First-principles data

Crystal; Space group; System; Theory; Result
In2Al4N5P; No. 156; on the lattice of Ga2Al4N5P; r2SCAN meta-GGA; lowest optical-branch frequency at the BZ center (negative for an imaginary mode) 30.62 1/cm
Hg2Mg2S3Se; No. 25; on the lattice of Cd2Mg2S3Se; r2SCAN meta-GGA; lowest optical-branch frequency at the BZ center (negative for an imaginary mode) 22.92 1/cm
ZnInAlO4; No. 74; -; DFT (PBEsol); "lowest optical-branch frequency at the BZ center (negative for an imaginary mode) 97.84 1/cm; direction-averaged optical dielectric constant 4.126; orientation-averaged phonon thermal conductivity at room temperature 13.02 W/(m·K); lattice thermal conductivity (κ_xx + κ_yy + κ_zz)/3 at room temperature with one isotope per element 13.13 W/(m·K); orientationally averaged refractive index in the long-wavelength limit 2.031"
HfRuTiSi2; No. 119; on the lattice of HfRuNiSi2; HSE06 hybrid DFT; lowest optical-branch frequency at the BZ center (negative for an imaginary mode) 131.6 1/cm
TiNb2Mn3; No. 123; -1% uniaxial strain along [100]; r2SCAN meta-GGA; lowest optical-branch frequency at the BZ center (negative for an imaginary mode) 102.4 1/cm
GaAl6Sb7; R3m; -; DFT (PBEsol); lowest optical-branch frequency at the BZ center (negative for an imaginary mode) 27.58 1/cm
AgHg2InS4; No. 121; -; DFT (PBEsol); "lowest optical-branch frequency at the BZ center (negative for an imaginary mode) 29.85 1/cm; orientation-averaged phonon thermal conductivity at room temperature 1.006 W/(m·K); lattice thermal conductivity in the c direction at room temperature 0.943 W/(m·K); lattice thermal conductivity (κ_xx + κ_yy + κ_zz)/3 at room temperature with one isotope per element 1.009 W/(m·K)"
BeTe; P-3m1; -; optB86b-vdW; lowest optical-branch frequency at the BZ center (negative for an imaginary mode) 38.32 1/cm
YGe3; Cmcm; -; r2SCAN meta-GGA; lowest optical-branch frequency at the BZ center (negative for an imaginary mode) 57.54 1/cm
L12 NbCo3; -; -; WC; lowest optical-branch frequency at the BZ center (negative for an imaginary mode) 190.8 1/cm
HfPt2; No. 139; -; PET-OMat-S (machine-learned potential); lowest optical-branch frequency at the BZ center (negative for an imaginary mode) 86.73 1/cm
LaY3Fe4C4; I4mm; -; MACE-MPA-0 (machine-learned potential); lowest optical-branch frequency at the BZ center (negative for an imaginary mode) 69.50 1/cm
Li2BaHfO4; No. 121; on the lattice of Li2BaTiO4; DFT (PBEsol); lowest optical-branch frequency at the BZ center (negative for an imaginary mode) 134.1 1/cm
SrZrNi2; No. 123; -; PET-OMat-S (machine-learned potential); lowest optical-branch frequency at the BZ center (negative for an imaginary mode) 61.88 1/cm
BaRh2GaAs; No. 107; +1% biaxial strain in the (100) plane, other dimensions held; DFT (PBEsol); lowest optical-branch frequency at the BZ center (negative for an imaginary mode) 89.87 1/cm
Ti2TaMoNb2C6; No. 5; -0.5% biaxial strain in the (001) plane; r2SCAN meta-GGA; lowest optical-branch frequency at the BZ center (negative for an imaginary mode) 81.47 1/cm